Within r²SCAN, Ge3Si13 in P1 is found to have a ΔEf of 0.01 eV/atom.
iridium bismuth arsenide (IrBiAs) in P21/c was studied in r2SCAN shifted to the HSE06 gap+SOC, where its long-wavelength index of refraction equals 5.25, its electronic dielectric constant equals 27.5, its real part of the complex refractive index at 589 nm equals 4.55, its long-wavelength refractive-index anisotropy equals 0.784, its birefringence (λ = 589 nm) equals 0.758 and its direct absorption onset at α = 1 μm⁻¹ equals 0.52 eV.